{"compound": "anti-Ruddlesden-Popper Ca₄Sb₂O", "space_group": "No. 139", "system": "+1.6% (001) biaxial strain", "method": "DFT (PBEsol)", "strain normal to the (001) plane [%]": -0.932}
{"compound": "ordered LiCl₀.₅Br₀.₅", "space_group": "No. 166", "method": "DFT (PBE)", "volume [Å³/atom]": 19.0}
{"compound": "HfS₂", "system": "2D sheet, uniaxial ε = -1% along the shortest lattice translation", "method": "DFT (PBE)", "electron affinity [eV]": 5.11}
{"compound": "RuNiSi", "space_group": "No. 216", "system": "using the CoNiSi cell parameters", "method": "DFT (PBE)", "largest spin moment on one atom [μB]": 0.000}
{"compound": "AuScO2", "space_group": "P4/mmm", "method": "DFT-LDA", "density of states within about 0.2 eV of the Fermi level [states/eV per atom]": 0.532, "mean Fermi velocity [10⁵ m/s]": 3.114}
{"compound": "SbI₃", "system": "2D sheet, +1.6% in-plane biaxial strain", "method": "DFT (PBEsol)", "remark": "without LO-TO splitting", "top optical phonon [cm-1]": 177}
{"compound": "Pb₃SnTi₂O₉", "space_group": "No. 8", "system": "uniaxial [010] strain of -0.5%", "method": "PBE0", "remark": "doubtful: the cell may not be fully relaxed", "calculated smallest direct gap [eV]": 4.664}
{"compound": "ordered HgS₀.₈₇₅Se₀.₁₂₅", "space_group": "No. 156", "method": "Stillinger-Weber (force field)", "bulk modulus [GPa]": 66}
{"compound": "ordered AlTe₀.₂₅Se₀.₂₅S₀.₅", "space_group": "No. 156", "system": "uniaxial [11̄00] strain of -0.75%", "method": "HSE06+D3(BJ)", "calculated band gap [eV]": 0.83}
{"compound": "AuAlI4", "space_group": "R-3m", "method": "DFT-LDA", "density of states within about 0.2 eV of the Fermi level [states/eV per atom]": 0.823}
{"compound": "ZrWMo₂N₄", "space_group": "No. 10", "system": "uniaxial [010] strain of +3%", "method": "PET-MAD-S 1.6 (machine-learned potential)", "energy relative to the unstrained cell [meV/atom]": 9.251, "uniaxial stress, positive in tension [GPa]": 9.417}
{"compound": "SnVS2Se2", "system": "sheet", "method": "HSE06 hybrid DFT", "net moment [μB/atom]": 0.22}
{"compound": "HfSiO4", "space_group": "Cmmm", "system": "at 6 GPa", "method": "PW91", "mean electron mass [m_e]": 0.54}
{"compound": "ordered GaTe₀.₅Se₀.₂₅S₀.₂₅", "system": "2D sheet", "method": "DFT (PBEsol)", "remark": "doubtful", "electron affinity [eV]": 3.92}
{"compound": "WNbMo₂", "space_group": "No. 44", "method": "PET-OMat-S (machine-learned potential)", "energy of formation [eV/atom]": -0.07}
{"compound": "Ge₃C", "space_group": "No. 115", "method": "r2SCAN meta-GGA", "remark": "doubtful", "density of states within about 0.2 eV of the Fermi level [states/eV per atom]": 0.034}
{"compound": "wurtzite AlN", "space_group": "P63mc", "system": "-3% uniaxial strain along [11-20]", "method": "PBE+D3(BJ)", "remark": "doubtful: it includes the strain energy of another functional's geometry", "energy relative to the unstrained cell [meV/atom]": 6.339}
{"compound": "α-PbO2-type MgH₂", "system": "+2% (001) biaxial strain", "method": "vdW-DF-cx", "mean electron mass [m_e]": 0.39}
{"compound": "TiTaNbN₃", "space_group": "No. 44", "system": "(010) biaxial strain, ε_∥ = +3.6%, ε_⊥ = 0", "method": "r2SCAN meta-GGA", "density of states within about 0.2 eV of the Fermi level [states/eV per atom]": 0.324, "energy relative to the unstrained cell [meV/atom]": 52.43, "mean in-plane stress, positive in tension [GPa]": 21.00}
{"compound": "WMoTa2S8", "space_group": "P3m1", "system": "-0.5% biaxial strain in the (0001) plane", "method": "PBE+D3(BJ)", "energy relative to the unstrained cell [meV/atom]": 0.918, "mean in-plane stress, positive in tension [GPa]": -1.414}
{"compound": "ordered Cd₀.₅Zn₀.₅O", "space_group": "No. 115", "system": "+1.2% (001) biaxial strain", "method": "PET-MAD-S 1.6 (machine-learned potential)", "remark": "without LO-TO splitting", "top optical phonon [cm-1]": 493}
{"compound": "MnCo₂NiB₂", "space_group": "No. 8", "method": "PET-OMat-S (machine-learned potential)", "energy of formation [eV/atom]": -0.27}
{"compound": "HfRhGe", "space_group": "No. 189", "system": "P = 2 GPa", "method": "r2SCAN meta-GGA", "volume [Å³/atom]": 16.1}
{"compound": "TaGe", "space_group": "No. 194", "method": "PET-MAD-S 1.6 (machine-learned potential)", "volume [Å³/atom]": 21.6}